DFT results

Calculations on Mg2ZnSi3N6 in P31m, No. 157 with PET-OMAD-S (machine-learned potential) yield a heat of formation of -0.9 eV atom⁻¹.
Calculations on a neutral H interstitial in MnSe in R-3m (28-atom cell, Se-rich) with PET-OMat-S (machine-learned potential) yield a formation energy of 1.2 eV.
Calculations on Ge substituting for Al in Cu2GaAlS4 in I-4 (1 in 4) with PET-OMat-S+D3(BJ) (machine-learned potential) yield a substitutional energy of 2.7 eV.
Calculations on the (010) surface of CaLaCu4Ge4 in C2/m (4.2 Å film) with PBE yield a work function of 4.0 eV.